Calculated properties

According to GGA-PBE, tetragonal TaFeCa₂O₆ [P4/mmm] has an E_f of -2.54 eV atom⁻¹.
According to GGA-PBEsol, tetragonal ZrNb₂CN₂ [I4/mmm] (in the Hf₂ZrCN₂ lattice) has a DOS near EF (about ±0.2 eV) of 0.412 states/eV per atom, an orientationally averaged unscreened plasma frequency of 6.861 eV, a free-carrier plasma energy in the ab plane of 8.026 eV, a Drude plasma frequency for light polarized along c of 3.519 eV, a direction-averaged ρλ of 7.997 10⁻¹⁶ Ω m² and a basal-plane ρλ of 6.007 10⁻¹⁶ Ω m².
According to PBE+D3(BJ), hexagonal B₄N₃P [P6̄m2] (remark: doubtful: the gap is so narrow that the bands may be inverted) has a me* of 0.06 mₑ.
At the HSE06@PBE level, Ga7AlN8 [Cm] (-1% uniaxial strain along [010]) shows a calculated Eg of 3.20 eV.
According to rVV10, Sn3ZnO4 [P4mm] has a lattice parameter along the a axis of 3.909 Å, a cell parameter along the c axis of 9.479 Å, a mass density of 5.566 g/cm3 and a mean nearest-neighbour (NN) spacing of 2.178 Å.
According to rSCAN, a free-standing 2D crystal of SnSb₂Te₄ (+2% equibiaxial in-plane strain) has an electron affinity of 4.48 eV.
At the PET-MAD-S 1.6 (machine-learned potential) level, Zr2Ge2PBr [P4mm] (remark: without LO-TO splitting) shows a highest Γ-point phonon frequency of 270 cm-1.
According to PBE+U, monoclinic NiNa₂P₂O₇ [C2/c] has a V/N of 13.4 Å^3/atom.
At the PBE+U level, monoclinic V₂In₂O₃S₃ [C2] (spin polarisation off) shows a DOS near EF (about ±0.4 eV) of 0.352 states/eV per atom.
According to GGA-PBEsol, Ag3LiS2 [Ibam] has a me* of 0.30 mₑ.
According to GGA-PBEsol, rhombohedral AlInSb₂ [R3̄m] has a lattice parameter along the a axis of 4.105 Å, a cell parameter along the c axis of 20.79 Å, a mass density of 6.325 g/cm3 and a mean nearest-neighbour (NN) spacing of 2.887 Å.
At the GGA-PBEsol level, rhombohedral ZnMgGe₂O₆ [R3] shows a V/N of 9.9 Å^3/atom.
According to r²SCAN+D3(BJ), monoclinic MoW₃Se₃Te₅ [Pm] (under uniaxial strain of +1.6% in the [010] direction, other dimensions fixed) has a mean nearest-neighbour (NN) spacing of 2.635 Å, a minimum first-shell distance around Se of 2.518 Å and a first-shell Se bond distance (max.) of 2.702 Å.
According to mBJ, tetragonal GeHf₅N₈ [I4̄] ((001)-plane biaxial strain: -2.25%) has an orientationally averaged effective hole mass (harmonic average) of 1.642 mₑ.
According to r²SCAN+rVV10, tetragonal Al₃SbAs₂ [I4̄m2] (remark: without LO-TO splitting) has a highest Γ-point phonon frequency of 376 cm-1.
According to MACE-MPA-0 (machine-learned potential), trigonal Zn₂CuMg₃O₆ [P3m1] (remark: without LO-TO splitting) has a highest Γ-point phonon frequency of 548 cm-1.